First-principles data

According to hybrid DFT (HSE06), β-silver gallate (remark: or more) has a min[E$_{CB2}$(k) − E$_{CB1}$(k)] for k near the CBM (HSE06) of 3 eV.